Simulation summary

InAl₃As₄ (P4̄3m, #215), Ru_In, ordered alloy by DD-RSH-CAM (remark: less sure for a partly filled d or f shell) => transition level ε(1+/0) measured from the VBM 0.79 eV, transition level ε(1+/0) measured down from the CBM 1.47 eV, transition level ε(0/1−) measured from the VBM 1.38 eV, transition level ε(0/1−) measured down from the CBM 0.87 eV, transition level ε(1−/2−) measured from the VBM 1.76 eV, transition level ε(1−/2−) measured down from the CBM 0.50 eV
alpha-Ga₂O₃, Ptᵢ by G0W0 from r²SCAN + r²SCAN relaxation energies (remark: a lower state may be missing; spin-orbit coupling matters here, and is left out; less sure for a partly filled d or f shell; an unsure finite-size correction; a charge may not be stable; the host's gap may be too narrow; not converged with the cell's size; not checked against measurements) => transition level ε(3+/2+) measured from the VBM 2.80 eV
rhombohedral YOF, C_Y by r²SCAN with HSE06 band edges (remark: an unsure finite-size correction; the carriers may be the host's own; a charge may not be stable; the host's gap may be too narrow; this method missed its lab check) => transition level ε(4−/5−) measured from the VBM 6.27 eV, transition level ε(4−/5−) measured down from the CBM 0.37 eV
alpha-Al2O3 (R-3c), C on O's site next to Hf on Al's site, in its lowest form at each charge by HSE (remark: not checked against measurements) => transition level ε(0/1−) measured from the VBM 4.59 eV, dε(0/-1)/dP, referenced to the VBM 13 meV/GPa, pressure derivative of the (0/-1) level depth below the conduction-band minimum 39 meV/GPa
Si₂CN₄ (Aea2, #41), Wᵢ by HSE (remark: a lower state may be missing; spin-orbit coupling matters here, and is left out; less sure for a partly filled d or f shell; the host's gap may be too narrow; this method missed its lab check) => transition level ε(2+/1+) measured from the VBM 1.07 eV, transition level ε(2+/1+) measured down from the CBM 4.72 eV, transition level ε(1+/0) measured from the VBM 1.96 eV, transition level ε(1+/0) measured down from the CBM 3.82 eV, transition level ε(0/1−) measured from the VBM 4.09 eV, transition level ε(0/1−) measured down from the CBM 1.69 eV
4H-SiC, Ti_Si–Hᵢ complex, lowest formation energy configuration for each q by r²SCAN (remark: not checked against measurements) => transition level ε(1+/1−) measured from the VBM 1.43 eV, dε(+1/-1)/dP, referenced to the VBM -6 meV/GPa, pressure derivative of the (+1/-1) level depth below the conduction-band minimum 8 meV/GPa
monoclinic HfO₂, La_Hf–Hᵢ complex, lowest formation energy configuration for each q by HSE (remark: not checked against measurements) => transition level ε(0/2−) measured from the VBM 4.20 eV, dε(0/-2)/dP, referenced to the VBM 2 meV/GPa, pressure derivative of the (0/-2) level depth below the conduction-band minimum -2 meV/GPa
HfZrO₄ (Pc, #7), V_Hf, spin state with total moment 0 μB for defect charge -2 and 1 μB for defect charge -3, metastable form of the defect at charge -3 by HISS (remark: one charge is never the lowest (negative U); this method missed its lab check) => transition level ε(2−/3−) measured from the VBM 2.65 eV, transition level ε(2−/3−) measured down from the CBM 3.84 eV
PbZrO₃ (Pbam, #55), Se_O, on the 4f site coordinated by 2 Zr at 2.05 Å on average by r²SCAN with HSE06 band edges (remark: an unsure finite-size correction; a lower state may be missing; the host's gap is unsure) => transition level ε(6+/0) measured from the VBM 1.11 eV, transition level ε(6+/0) measured down from the CBM 2.75 eV
YAl₃N₄ (Cm, #8), Pd_Al, chemically ordered alloy, 2a site, 4 N neighbors, mean bond length 1.95 Å by DD-RSH-CAM (remark: less sure for a partly filled d or f shell) => transition level ε(1−/2−) measured from the VBM 2.88 eV, transition level ε(1−/2−) measured down from the CBM 1.38 eV, transition level ε(2−/3−) measured from the VBM 3.88 eV, transition level ε(2−/3−) measured down from the CBM 0.38 eV
Bi3SbTe6 (R-3m), interstitial H, an ordered alloy by DD-RSH-CAM (remark: a lower state may be missing; spin-orbit coupling matters here, and is left out; this method missed its lab check) => transition level ε(1+/1−) measured from the VBM 0.37 eV, transition level ε(1+/1−) measured down from the CBM 0.19 eV
Si2N2O (Cmc21), Al on Si's site next to interstitial H, in its lowest form at each charge by DD-r²SCAN (remark: the pair may not be bound; not checked against measurements) => transition level ε(0/2−) measured from the VBM 5.71 eV, dε(0/-2)/dP, referenced to the VBM 27 meV/GPa, pressure derivative of the (0/-2) level depth below the conduction-band minimum 36 meV/GPa
Al₇BN₈ (Cm, #8), Er_Al, ordered alloy, Wyckoff position 4b, coordinated by 4 N at an average distance of 1.90 Å by DD-RSH-CAM (remark: the carriers may be the host's own; 4f levels left out) => transition level ε(2+/0) measured from the VBM 1.75 eV, transition level ε(2+/0) measured down from the CBM 4.15 eV
MgZnO₂ (Pmc2₁, #26), Pt_Zn, ordered alloy by DD-RSH-CAM (remark: spin-orbit coupling matters here, and is left out; less sure for a partly filled d or f shell; the host's gap may be too wide) => transition level ε(3+/2+) measured from the VBM 0.43 eV, transition level ε(3+/2+) measured down from the CBM 5.30 eV, transition level ε(2+/1+) measured from the VBM 2.07 eV, transition level ε(2+/1+) measured down from the CBM 3.67 eV, transition level ε(1+/0) measured from the VBM 3.52 eV, transition level ε(1+/0) measured down from the CBM 2.21 eV
InP, Ta_In, lowest formation energy configuration for each q by HSE => transition level ε(2+/1+) measured from the VBM 0.54 eV, dε(+2/+1)/dP, referenced to the VBM -23 meV/GPa, pressure derivative of the (+2/+1) level depth below the conduction-band minimum 111 meV/GPa
diamond cubic Si (Fd-3m), Pt on Si's site next to interstitial H, in its lowest form at each charge by DD-r²SCAN (remark: the spin is unsure) => transition level ε(0/1−) measured from the VBM 0.71 eV, dε(0/-1)/dP, referenced to the VBM -4 meV/GPa, pressure derivative of the (0/-1) level depth below the conduction-band minimum -13 meV/GPa
Se interstitial defect inside an unsupported 2H-WSe₂ monolayer with 4% in-plane biaxial tensile strain by HSE (remark: depends on the cell's size; the same atoms are lower as another defect; such values missed their lab check) => transition level ε(0/1−) measured from the VBM 1.58 eV, transition level ε(0/1−) measured down from the CBM -0.09 eV, vacuum-referenced (0/-1) charge transition level -4.01 eV
alpha-quartz SiO2 (P3221), vacancy of O next to a vacancy of O, net spin 1 μB at charge +1 and 0 μB at charge 0, in a metastable form at charge +1 by DD-r²SCAN (remark: one charge is never the lowest (negative U)) => transition level ε(1+/0) measured from the VBM 3.33 eV, transition level ε(1+/0) measured down from the CBM 7.26 eV
GaAlSb₂ (P4̄m2, #115), Moᵢ, ordered alloy by G0W0 from r²SCAN + r²SCAN+rVV10 relaxation energies (remark: a lower state may be missing; spin-orbit coupling matters here, and is left out; less sure for a partly filled d or f shell; not converged with the cell's size; not checked against measurements) => transition level ε(1+/0) measured from the VBM 0.52 eV
beta-Si₃N₄, B_Si–Ti_Si complex, lowest formation energy configuration for each q by r²SCAN (remark: not checked against measurements) => transition level ε(0/1−) measured from the VBM 0.32 eV, dε(0/-1)/dP, referenced to the VBM 0 meV/GPa, pressure derivative of the (0/-1) level depth below the conduction-band minimum 14 meV/GPa
titanium interstitial in amorphous HfO₂, ground-state site in each structural model, averaged over models by r²SCAN+rVV10 on r²SCAN geometries (remark: not checked against measurements; a learned potential made the glass) => transition level ε(4+/3+) measured from the VBM 2.77 eV
ferroelectric LiNbO₃ (R3c, #161), Pdᵢ by DD-RSH-CAM (remark: a lower state may be missing; less sure for a partly filled d or f shell; the guest may have taken a host atom's site; this method missed its lab check) => transition level ε(4+/2+) measured from the VBM 2.76 eV, transition level ε(4+/2+) measured down from the CBM 3.43 eV, transition level ε(2+/1+) measured from the VBM 4.24 eV, transition level ε(2+/1+) measured down from the CBM 1.96 eV, transition level ε(1+/0) measured from the VBM 4.77 eV, transition level ε(1+/0) measured down from the CBM 1.42 eV
C (Fd3̄m, #227), Mo_C, lowest formation energy configuration for each q by HSE => transition level ε(0/1−) measured from the VBM 4.04 eV, dε(0/-1)/dP, referenced to the VBM 1 meV/GPa, pressure derivative of the (0/-1) level depth below the conduction-band minimum 4 meV/GPa
wurtzite AlN (P63mc), Zn on Al's site next to a vacancy of Al, net spin 3 μB at charge -1 and 2 μB at charge -2 by r²SCAN (remark: the spin is unsure; the pair isn't bound at some charges; this method missed its lab check) => transition level ε(1−/2−) measured from the VBM 1.81 eV, transition level ε(1−/2−) measured down from the CBM 3.09 eV
Pb₂ZrTiO₆ (R3m, #160), Ni_Ti by HSE (remark: less sure for a partly filled d or f shell; a charge may not be stable; the carriers may be the host's own; the host's gap is unsure; this method missed its lab check) => transition level ε(2−/4−) measured from the VBM 3.85 eV, transition level ε(2−/4−) measured down from the CBM 0.07 eV
zinc-blende GaAs (F-43m), Cu on Ga's site next to Sn on Ga's site, in its lowest form at each charge by DD-r²SCAN => transition level ε(0/1−) measured from the VBM 0.33 eV, dε(0/-1)/dP, referenced to the VBM 1 meV/GPa, pressure derivative of the (0/-1) level depth below the conduction-band minimum 113 meV/GPa
GaP, Rh_Ga by DD-RSH-CAM (remark: less sure for a partly filled d or f shell; a charge may not be stable) => transition level ε(2+/1+) measured from the VBM 0.02 eV, transition level ε(2+/1+) measured down from the CBM 2.30 eV
cubic Y₂O₃, Al_Y–Oᵢ complex, lowest formation energy configuration for each q by r²SCAN (remark: not checked against measurements) => transition level ε(0/2−) measured from the VBM 1.57 eV, dε(0/-2)/dP, referenced to the VBM 43 meV/GPa, pressure derivative of the (0/-2) level depth below the conduction-band minimum -16 meV/GPa
ZnO, Te_O, spin-polarized, total moment 0 μB at charge state +6 and 1 μB at charge state +5 by HISS (remark: the same atoms are lower as another defect; it has rearranged away from the named sites; one charge is never the lowest (negative U); an unsure charge correction; this method missed its lab check) => transition level ε(6+/5+) measured from the VBM 1.78 eV, transition level ε(6+/5+) measured down from the CBM 1.68 eV
MgZn₇Se₈ (F4̄3m, #216), B_Mg, ordered alloy by r²SCAN with HSE06 band edges + a hydrogenic model with r²SCAN's band mass (remark: the host's gap may be too narrow; this method missed its lab check) => transition level ε(1+/0) measured from the VBM 2.47 eV, transition level ε(1+/0) measured down from the CBM 0.02 eV
InAl₃P₄ (P4̄3m, #215), Niᵢ, ordered alloy by G0W0 from r²SCAN + r²SCAN relaxation energies (remark: a lower state may be missing; less sure for a partly filled d or f shell; the host's gap may be too narrow; not converged with the cell's size; not checked against measurements) => transition level ε(1+/0) measured from the VBM 1.04 eV
ZnTe, V_Zn–V_Zn complex, lowest formation energy configuration for each q by HSE (remark: the pair may not be bound; not checked against measurements) => transition level ε(2−/3−) measured from the VBM 1.20 eV, dε(-2/-3)/dP, referenced to the VBM -57 meV/GPa, pressure derivative of the (-2/-3) level depth below the conduction-band minimum 167 meV/GPa